First-principles data

InSbF<sub>6</sub> [#12], -1.5% [100] uniaxial strain
functional: GGA-PBEsol
remark: doubtful
electron effective mass m*: 0.57 m_e

Ca<sub>8</sub>Te<sub>3</sub>SeH<sub>8</sub> [#12]
functional: r2SCAN meta-GGA
ΔE<sub>f</sub>: -1.18 eV atom⁻¹

Tl<sub>4</sub>CdHgSi<sub>2</sub>Te<sub>8</sub> [#111]
functional: MVS
hole effective mass (harmonic mean over directions): 0.506 m_e
median energy of optical excitations: 4.217 eV

YInPb2O7 [Imma]
functional: HSE06 hybrid DFT
computed E<sub>g</sub>: 1.56 eV

Pd<sub>3</sub>Ni<sub>3</sub>GeSi<sub>5</sub> [#99]
functional: DFT-LDA
density of states within about 0.4 eV of the Fermi energy: 0.302 states/eV per atom

Ba2Al2P2O [I4/mmm]
functional: HSE06 hybrid DFT
remark: doubtful: it includes the strain energy of another functional's geometry
ΔE<sub>f</sub>: -1.22 eV atom⁻¹

Mo6MnFeAl4C4 [Cm], +1.6% uniaxial strain along [010]
functional: HSE06 hybrid DFT
density of states within about 0.4 eV of the Fermi energy: 0.324 states/eV per atom
electron spin polarization in an energy window around E<sub>F</sub>: -9.92 %
largest atomic spin magnetic moment: 2.607 μ_B

Ni-Cu-Ag compound Ni<sub>8</sub>CuAg [#83], lattice fixed to that of Pt<sub>8</sub>CuAg
functional: HSE06 hybrid DFT
density of states within about 0.2 eV of the Fermi energy: 0.327 states/eV per atom
electron spin polarization in an energy window around E<sub>F</sub>: -16.87 %
largest atomic spin magnetic moment: 1.034 μ_B

MnIrO<sub>4</sub> (manganese iridium oxide) [#10], biaxially strained by +1% in the (100) plane
functional: mBEEF
remark: doubtful
net magnetic moment μ: 0.34 μ_B/atom

NpF<sub>3</sub> (neptunium trifluoride) [#176]
functional: SevenNet-0+D3(BJ) (machine-learned potential)
remark: without LO-TO splitting
highest phonon wavenumber at q = 0 (without LO–TO splitting): 357 cm-1

Ta-W-Cr compound Ta<sub>5</sub>WCr<sub>4</sub> [#123]
functional: r2SCAN meta-GGA
volume: 15.1 Å³/atom

Co-Pd-Ni compound Co<sub>2</sub>Pd<sub>2</sub>Ni<sub>3</sub> [#8], +4.5% [010]/[100] shear strain
functional: EAM (force field)
energy relative to the unstrained structure: 6.641 meV per atom
shear stress τ: 3.859 GPa

Au-Ag compound Au<sub>3</sub>Ag<sub>7</sub> [#12]
functional: HSE06 hybrid DFT
computed E<sub>g</sub>: 0.00 eV

Mg-Mn-Pd compound Mg<sub>4</sub>MnPd<sub>5</sub> [#123]
functional: DFT-LDA
remark: not the ground state
net magnetic moment μ: 0.43 μ_B/atom

Fe-Rh-Pt compound FeRhPt<sub>4</sub> [#38]
functional: PET-OMat-S (machine-learned potential)
bulk elastic modulus: 147 GPa

CsCrTe<sub>2</sub> (cesium chromium telluride) [#160]
functional: r2SCAN meta-GGA
volume: 33.0 Å³/atom

Ni-Au-In compound Ni<sub>2</sub>AuIn<sub>2</sub> [#156]
functional: DFT-LDA
density of states within about 0.2 eV of the Fermi energy: 0.498 states/eV per atom

Pt-Cu-Zn compound Pt<sub>4</sub>CuZn<sub>3</sub> [#139], biaxially strained by +1.5% in the (110) plane
functional: PET-OMat-S (machine-learned potential)
volume: 14.6 Å³/atom

Cu2Al3 [I4/mmm]
functional: HSE06 hybrid DFT
volume: 14.2 Å³/atom

Pb<sub>5</sub>S<sub>2</sub>Se<sub>2</sub>Te [#12]
functional: GGA-PBEsol
ΔE<sub>f</sub>: -0.50 eV atom⁻¹

C<sub>4</sub>H<sub>12</sub>CuN<sub>2</sub>O<sub>4</sub> [#14], pressurized to 2 GPa
functional: GW (G0W0 from r2SCAN)
computed E<sub>g</sub>: 4.95 eV

VTiAs2 [Pmc21]
functional: HSE06 hybrid DFT
ΔE<sub>f</sub>: -0.78 eV atom⁻¹

TiWAl6 [C2/m], +1% uniaxial strain along [100], other dimensions held
functional: WC
density of states within about 0.2 eV of the Fermi energy: 0.242 states/eV per atom

In6AlAs6P [R3m]
functional: PBEsol+D3(BJ)
remark: doubtful: it includes the strain energy of another functional's geometry
ΔE<sub>f</sub>: -0.18 eV atom⁻¹

Mg2InSbO6 [R3]
functional: r2SCAN meta-GGA
median energy of optical excitations: 9.836 eV

W3MoCu2Al10 [P4/mmm], -1% biaxial strain in the (001) plane
functional: r2SCAN meta-GGA
volume: 14.2 Å³/atom

Ca<sub>3</sub>Ta<sub>2</sub>O<sub>3</sub>Te<sub>4</sub> [#173]
functional: vdW-DF-cx
remark: doubtful: it includes the strain energy of another functional's geometry
ΔE<sub>f</sub>: -1.77 eV atom⁻¹

ordered ZnS<sub>0.6</sub>Se<sub>0.4</sub> [#160], -1.5% [0001] uniaxial strain
functional: GGA-PBEsol
hole effective mass (harmonic mean over directions): 0.356 m_e
energy relative to the unstrained structure: 1.762 meV per atom
uniaxial stress (tension positive): -1.709 GPa

Fe3Ge [Fm-3m], no spin
functional: GGA-PBEsol
density of states within about 0.2 eV of the Fermi energy: 3.099 states/eV per atom
average band velocity magnitude at E<sub>F</sub>: 1.014 10⁵ m/s
energy difference E − E(FM start): 335.7 meV per Fe atom

HfTi<sub>2</sub>SiO<sub>8</sub> [#59]
functional: r2SCAN meta-GGA
remark: doubtful
electron effective mass m*: 1.48 m_e

CuPbOS [#129]
functional: rev-vdW-DF2
volume: 20.7 Å³/atom

Mn3Al2Ge [Cmmm]
functional: DFT-LDA
remark: doubtful: it includes the strain energy of another functional's geometry
ΔE<sub>f</sub>: -0.17 eV atom⁻¹